DFT results

* ZrO2 in the polar orthorhombic Pca2_1 structure with Al replacing 6.25% and Y replacing 6.25% of the cations, charge-balanced by vacancies on 3.12% of the O sites, σ = 0, single SQS configuration, Zr28Al2Y2O62: LDA (remark: not checked against measurements; a more distorted form of the stress-free polar phase is lower) arithmetic mean of the Voigt and Reuss bulk moduli 200 GPa, G_H 87 GPa